loss of CF3 from CF3SF5 to give SF5 in the gas phase, parent molecule: trifluoromethylsulfur pentafluoride by ωB97M-V//ωB97X-D3(BJ) (remark: not checked against measurements) -> bond dissociation energy D_0 2.81 eV
the gas-phase dissociation SeO2Br2 → SeOBr2 + O by ωB97M-V//ωB97X-D3(BJ) (remark: not checked against measurements) -> bond dissociation energy D_0 2.19 eV
the gas-phase dissociation C2F3I → CFICF + F, parent molecule: trifluoroiodoethylene by CCSD(T)//ωB97X-D3(BJ) (remark: not checked against measurements) -> bond dissociation energy D_0 5.35 eV
loss of NCO from AsCl2(NCO) to give AsCl2 in the gas phase by PBE0-D3(BJ)//ωB97X-D3(BJ) (remark: not checked against measurements) -> bond dissociation energy D_0 3.22 eV
reaction C2F3Cl(g) → CFClCF(g) + F(g), parent molecule: chlorotrifluoroethylene by CCSD(T)//ωB97X-D3(BJ) (remark: not checked against measurements) -> bond dissociation energy D_0 5.40 eV
the gas-phase dissociation TiCl3(OSiMe3) → TiCl3 + OSiMe3 by ωB97M-V//ωB97X-D3(BJ) (remark: not checked against measurements) -> bond dissociation energy D_0 4.62 eV
gas-phase dissociation CuCp → Cu + Cp by ωB97M-V//ωB97X-D3(BJ) (remark: not checked against measurements) -> bond dissociation energy D_0 2.38 eV
gas-phase dissociation GeH(NMe2) → GeH + NMe2 by CCSD(T)//ωB97X-D3(BJ) (remark: not checked against measurements) -> bond dissociation energy D_0 3.41 eV
gas-phase dissociation GaMe3(OH2) → GaMe3 + H2O by ωB97M-V//ωB97X-D3(BJ) (remark: not checked against measurements) -> bond dissociation energy D_0 0.38 eV
gas-phase dissociation Sb(OMe) → Sb + OCH3 by r2SCAN-D4//ωB97X-D3(BJ) (remark: not checked against measurements) -> bond dissociation energy D_0 2.39 eV
the gas-phase dissociation GaCl2(NC4H8) → GaCl2 + NC4H8, ligand: pyrrolidino by r2SCAN-D4//ωB97X-D3(BJ) (remark: not checked against measurements) -> bond dissociation energy D_0 2.82 eV
reaction SeHI(g) → SeI(g) + H(g) by r2SCAN-D4//ωB97X-D3(BJ) (remark: not checked against measurements) -> bond dissociation energy D_0 2.85 eV
reaction SnO2(g) → SnO(g) + O(g) by PBE0-D3(BJ)//ωB97X-D3(BJ) (remark: not checked against measurements) -> bond dissociation energy D_0 2.36 eV
the gas-phase dissociation TiH2Cl2 → TiH2Cl + Cl by ωB97M-V//ωB97X-D3(BJ) (remark: not checked against measurements) -> bond dissociation energy D_0 4.21 eV
reaction BOI(g) → BO(g) + I(g) by PBE0-D3(BJ)//ωB97X-D3(BJ) (remark: not checked against measurements) -> bond dissociation energy D_0 3.66 eV
loss of CF from C2F3 to give CF2 in the gas phase, parent molecule: trifluorovinyl radical by CCSD(T)//ωB97X-D3(BJ) (remark: not checked against measurements) -> bond dissociation energy D_0 2.69 eV